DFT results

Crystal	Space group	System	Functional	Remark	Result
SrHoNiH5	P21/m	-	Meep, on r²SCAN with the gap of HSE06	-	polarization extinction ratio (PER) of the wire grid at 193 nm 45.4 dB; optical transmission through the wire-grid polarizer (WGP) at 193 nm 27 %
GaHfNbO6	P21/c	-	Meep, on r²SCAN with the gap of HSE06	-	polarization extinction ratio (PER) of the wire grid at 193 nm 37.7 dB; optical transmission through the wire-grid polarizer (WGP) at 193 nm 18 %
LuTiTaO6	Pnc2	-	Meep, on r²SCAN with the gap of HSE06	-	polarization extinction ratio (PER) of the wire grid at 193 nm 39.1 dB; optical transmission through the wire-grid polarizer (WGP) at 193 nm 19 %
ScHfPt6	Fm-3m	-	Meep, on r²SCAN	-	polarization extinction ratio (PER) of the wire grid at 193 nm 16.7 dB; optical transmission through the wire-grid polarizer (WGP) at 193 nm 29 %
TiSnO4	P-421m	gap: HSE06, wavelength: 193, period: 100, width: 30, height: 150	Meep, on r²SCAN with the gap of HSE06	-	polarization extinction ratio (PER) of the wire grid at 193 nm 24.5 dB; optical transmission through the wire-grid polarizer (WGP) at 193 nm 31 %
BiCdO2Br	Pnma	gap: HSE06, wavelength: 193, period: 100, width: 30, height: 150	an index that was given by hand	with an index that was given by hand	polarization extinction ratio (PER) of the wire grid at 193 nm 55.0 dB; optical transmission through the wire-grid polarizer (WGP) at 193 nm 28 %; optical constant n of the film at a wavelength of 193 nm 2.22; film extinction coefficient at 193 nm 1.15
SrMg3SiN4	P42/m	gap: HSE06, wavelength: 193, period: 100, width: 30, height: 150	Meep, on r²SCAN with the gap of HSE06	-	polarization extinction ratio (PER) of the wire grid at 193 nm 36.9 dB; optical transmission through the wire-grid polarizer (WGP) at 193 nm 28 %
K2SnH6	Fm-3m	-	Meep, on r²SCAN with the gap of HSE06	-	polarization extinction ratio (PER) of the wire grid at 193 nm 36.8 dB; optical transmission through the wire-grid polarizer (WGP) at 193 nm 22 %
CdInGaSnN4	Pc	-	Meep, on r²SCAN with the gap of HSE06	-	polarization extinction ratio (PER) of the wire grid at 193 nm 42.1 dB; optical transmission through the wire-grid polarizer (WGP) at 193 nm 27 %
Ca2Al3C4	C2/m	-	Meep, on r²SCAN with the gap of HSE06	-	polarization extinction ratio (PER) of the wire grid at 193 nm 35.3 dB; optical transmission through the wire-grid polarizer (WGP) at 193 nm 24 %
AuO	P21/c	gap: HSE06, wavelength: 193, period: 100, width: 30, height: 150	an index that was given by hand	with an index that was given by hand	polarization extinction ratio (PER) of the wire grid at 193 nm 59.5 dB; optical transmission through the wire-grid polarizer (WGP) at 193 nm 28 %; optical constant n of the film at a wavelength of 193 nm 2.21; film extinction coefficient at 193 nm 1.18
In4SnBi4	I4/m	-	Meep, on r²SCAN+rVV10	-	polarization extinction ratio (PER) of the wire grid at 193 nm 2.6 dB; optical transmission through the wire-grid polarizer (WGP) at 193 nm 29 %
RbBaYSe3	C2/m	-	Meep, on r²SCAN with the gap of HSE06	-	polarization extinction ratio (PER) of the wire grid at 193 nm 34.6 dB; optical transmission through the wire-grid polarizer (WGP) at 193 nm 27 %
Ba16Ga8TaNb7O48	I4mm	-	Meep, on r²SCAN with the gap of HSE06	-	polarization extinction ratio (PER) of the wire grid at 193 nm 40.7 dB; optical transmission through the wire-grid polarizer (WGP) at 193 nm 26 %
MgPdO3	R-3	-	Meep, on r²SCAN with the gap of HSE06	-	polarization extinction ratio (PER) of the wire grid at 193 nm 17.9 dB; optical transmission through the wire-grid polarizer (WGP) at 193 nm 31 %
CsCaInS3	Cmcm	-	Meep, on r²SCAN with the gap of HSE06	-	polarization extinction ratio (PER) of the wire grid at 193 nm 36.3 dB; optical transmission through the wire-grid polarizer (WGP) at 193 nm 25 %
Cu2ZrO4	I41/a	-	Meep, on r²SCAN+U with the gap of HSE06	-	polarization extinction ratio (PER) of the wire grid at 193 nm 17.7 dB; optical transmission through the wire-grid polarizer (WGP) at 193 nm 40 %
MgNiSc3N4	Cmcm	-	Meep, on r²SCAN	-	polarization extinction ratio (PER) of the wire grid at 193 nm 37.4 dB; optical transmission through the wire-grid polarizer (WGP) at 193 nm 27 %
HgSbAs	R3m	-	Meep, on r²SCAN+rVV10	-	polarization extinction ratio (PER) of the wire grid at 193 nm 9.8 dB; optical transmission through the wire-grid polarizer (WGP) at 193 nm 27 %
Ba3MgNb2O9	P-3m1	-	Meep, on r²SCAN with the gap of HSE06	-	polarization extinction ratio (PER) of the wire grid at 193 nm 37.3 dB; optical transmission through the wire-grid polarizer (WGP) at 193 nm 25 %
vacancy-ordered double perovskite Cs2SnI6	-	-	Meep, on r²SCAN with the gap of HSE06	-	polarization extinction ratio (PER) of the wire grid at 193 nm 32.4 dB; optical transmission through the wire-grid polarizer (WGP) at 193 nm 30 %
FeIr5	Cmmm	-	Meep, on r²SCAN	-	polarization extinction ratio (PER) of the wire grid at 193 nm 11.2 dB; optical transmission through the wire-grid polarizer (WGP) at 193 nm 27 %
Sr2Mg4InGa2AlN8	P2/m	-	Meep, on r²SCAN with the gap of HSE06	-	polarization extinction ratio (PER) of the wire grid at 193 nm 46.1 dB; optical transmission through the wire-grid polarizer (WGP) at 193 nm 27 %
Cu2PuO4	I41/a	-	Meep, on r²SCAN+U with the gap of HSE06	-	polarization extinction ratio (PER) of the wire grid at 193 nm 23.7 dB; optical transmission through the wire-grid polarizer (WGP) at 193 nm 34 %